We ran r2SCAN+rVV10 on the reaction Ru(tmm)(CO)3 → C7H5O3Ru* + H* (by C-H scission; Ru(tmm)(CO)3 = tricarbonyl(trimethylenemethane)ruthenium) at a full inhibitor layer of trimethoxy(propyl)silane (bound by Si(nPr)(OMe)3 → SiC6H15O3* + ½ H2; 1.4 per nm²), less one molecule per cell, on clean Co(0001) surface (supercell area of 1.47 nm²) (remark: other bonds change too) and found that its reacting C-Co distance at the transition state is 1.92 Å.